Calculated properties

We ran PBEsol on Ga2CoTa (Cmcm) and found that its B_0 is 188 GPa.